Simulation summary

| Formula | Symmetry | Theory | Result |
|---|---|---|---|
| monoclinic AlGaO₃ | P2/c, No. 13 | PBE0 | net moment 0.00 μB per atom |
| ZnBeS2 | Pmc21 | r²SCAN | bulk modulus 86 GPa |